Simulation summary

Within vdW-DF, Au7CdAg2 in C2/m, no. 12 (remark: doubtful: it includes the strain energy of another functional's geometry) is found to have an energy of mixing from Au7Ag3 and Au7Cd3 in the C2/m structure of -7.825 meV/atom.